Simulation summary

compound; system; functional; normal kinetic energy of the F atom at 6.86 fs [eV]; normal kinetic energy of the F atom at 15.21 fs [eV]; normal kinetic energy of the F atom at 24.21 fs [eV]; normal kinetic energy of the F atom at 37.71 fs [eV]; normal kinetic energy of the F atom at 54.21 fs [eV]; normal kinetic energy of the F atom at 72.21 fs [eV]
Si(111) with an on-top H monolayer (one per top Si) in which F replaces H at an areal density of 5.2 nm⁻²; recoil ejection of F from the surface, kick along the outward normal to the F atom, which has 1 F-Si bond to the surface and is outermost, 1.15 nm² cell at 0 K, one trajectory after a recoil of 6.702 eV; r2SCAN molecular dynamics; 4.98; 3.06; 1.88; 1.15; 0.81; 0.65